Calculated properties

We ran mBEEF on Ca3SnTe4 (I-42m) (remark: doubtful: it includes the strain energy of another functional's geometry) and found that its formation energy is -1.20 eV per atom.
We ran LAK on Au3SbSe4 (I-42m) (remark: doubtful: it includes the strain energy of another functional's geometry) and found that its formation energy is 0.00 eV per atom.
When CsO2F2 (C2/m) is calculated with HSE06 (remark: doubtful: it relaxed to a cell whose proportions differ from the given one's by over 8%), the formation energy is -0.77 eV per atom.
When intermetallic Co$_{3}$NiFe$_{4}$ (Im$\bar{3}$m) is calculated with PBEsol, the formation energy is 0.01 eV per atom.